When TiCo$_{3}$B (P4/mbm, No. 127) is calculated with DFT-r2SCAN, the bulk modulus is 229 GPa.